DFT results

Formula & Space group & Case & Method & Mean density of states in a window of roughly ±0.2 eV centred on E$_{F}$ [states/eV per atom] \\
\hline
Sc2SiSe & R-3m & +3% uniaxial strain along [11-20], other dimensions held & DFT-HSE06 & 0.122 \\